thermal ALD of Mo on Mo(110) from MoOCl3, then Si2H6, doses: 10 Pa for 2 s then 100 Pa for 10 s, with 5 s purges; a mean-field microkinetic model on RPBE//rev-vdW-DF2 (worse than guessing on published processes) (remark: this model missed its lab check; some by-products' volatility is assumed; no growth of Mo, with solid SiO2 favoured; that may be false, as this functional puts deposition too far uphill; not yet steady); net Mo deposition per ALD cycle at 100 °C 0.022 atoms/nm²
thermal AB-cycle ALD of Mo3Si (A = Mo(C6H6)2, B = Si2H6) on Si-terminated Mo3Si(110), doses: 10 Pa for 2 s then 100 Pa for 10 s, with 5 s purges; a mean-field microkinetic model on rev-vdW-DF2 (worse than guessing on published processes) (remark: this model missed its lab check; the model has no sink for the precursor's carbon, so any that stays limits growth; no growth of Mo3Si, with solid SiC favoured; that may be false, as this functional puts deposition too far uphill; not yet steady); net Mo deposition per ALD cycle at 200 °C 0.00 atoms/nm²; net Si deposition per ALD cycle at 200 °C 0.0094 atoms/nm²
thermal-mode ALD of MoSi2, step 1 MoF5, step 2 SiH4, step 3 H2, on the Si-terminated tetragonal MoSi2(112) growth surface, doses: 10 Pa for 2 s then 100 Pa for 10 s then 100 Pa for 10 s, with 5 s purges; a mean-field microkinetic model on RPBE//rev-vdW-DF2 (worse than guessing on published processes) (remark: this model missed its lab check; growth from the precursor alone may be false; saturation is unsure, as dense layers rebuild the surface; etching; that may be false, as this functional puts deposition too far uphill); net Mo deposition per ALD cycle at 400 °C -0.32 atoms/nm²; net Si deposition per ALD cycle at 400 °C -0.64 atoms/nm²